Task: estimate the r2SCAN+rVV10 result for the reaction CCTBA → Co2(CO)5(C6H10)* + CO* (CCTBA = dicobalt hexacarbonyl tert-butylacetylene) at a full inhibitor layer of aniline (bound by aniline → C6H6N* + ½ H2; 5.4 per nm²), less one molecule per cell, on clean copper (111) surface (cell footprint 1.48 nm²) (remark: a surface atom is drawn up, over an unknown barrier; an unconfirmed saddle).
Answer: reacting Co-C distance at the transition state 2.47 Å and reacting C-Cu distance at the transition state 1.82 Å